Calculated properties

Crystal & Space group & System & Theory & Remark & Lowest-magnitude ⁵⁵Mn principal HFCC A$_{ii}$ [MHz] & ⁵⁵Mn A-tensor principal component (middle by magnitude) [MHz] & Largest-magnitude principal value of the ⁵⁵Mn hyperfine tensor [MHz] & Core-polarization (CP) term of the ⁵⁵Mn isotropic HFCC [MHz] \\
\hline
wurtzite GaN & P63mc & Ca on Ga's site next to Mn on Ga's site, charge -1, spin 2, about Cs symmetry, nucleus: Mn with 4 N at 1.87 to 2.04 Å, part of the defect and with the most spin & hybrid DFT (HSE06) & transition-metal guests' couplings missed their lab check; the orbital term is left out, and may be large & -58.5 & -97.8 & -136 & -234 \\